* ZrNbCN (space group No. 99), (4,4) superlattice: PET-OMAD-S (machine-learned potential) ΔHf -1.19 eV atom⁻¹
* NbWAl10 (space group P312), 1 + 1 superlattice: PET-MAD-S 1.6 (machine-learned potential) ΔHf -0.21 eV atom⁻¹
* Ti₂TaNbRu₄ intermetallic (space group No. 123): r2SCAN meta-GGA ΔHf -0.58 eV atom⁻¹
* PdNiGeSi (space group No. 6): MACE-MPA-0 (machine-learned potential) ΔHf -0.40 eV atom⁻¹
* silver copper indium sulfide (AgCuIn₂S₄) (space group No. 82): GGA-PBE ΔHf -0.46 eV atom⁻¹
* RuPtIr₂Co₂ intermetallic (space group No. 6), (1,1) superlattice: DFT-LDA ΔHf 0.06 eV atom⁻¹
* thallium oxide (Tl₂O), two-dimensional crystal: GGA-PBEsol ΔHf -0.53 eV atom⁻¹
* Pd₄BiAs₂PBr₄ (space group No. 1), (1,1) superlattice: GGA-PBE ΔHf -0.21 eV atom⁻¹
* cesium potassium platinum carbide (CsKPtC₂) (space group No. 10), (1,1) superlattice: r2SCAN meta-GGA ΔHf -0.20 eV atom⁻¹
* Ti₂Mo₂CN (space group No. 44): revTPSS (remark: doubtful: it includes the strain energy of another functional's geometry) ΔHf -0.64 eV atom⁻¹
* lithium copper silver fluoride (Li₂CuAgF₄) (space group No. 187), (1,1) superlattice: GGA-PBEsol ΔHf -1.90 eV atom⁻¹
* Sn₂Pb₂S₂SeTe (space group No. 6), (2,2) superlattice: DFT-LDA (remark: doubtful: it includes the strain energy of another functional's geometry) ΔHf -0.42 eV atom⁻¹